Q: What does LAK on r2SCAN geometries give for an O vacancy (charge +1; the missing O was bonded to 1 In, 1 Ga and 2 Zn; nearest metals Ga at 1.9 Å, Zn at 2.0 Å, In at 2.5 Å, Zn at 2.6 Å and Zn at 3.3 Å) in amorphous-phase InGaZnO4 (remark: not checked against measurements; a learned potential made the glass; it may ionize in a larger cell; this form is never the stable one in HSE06)?
A: The standard deviation σ of the entire In, Ga and H hyperfine pattern in ESR is 55.5 mT, the second-moment width √M_2 of the full In, Ga and H ESR hyperfine envelope omitting the nucleus with the largest share of M_2 is 29.4 mT and the participation ratio P of the spin distribution (~170-atom cell, whole cell = 1) is 0.065.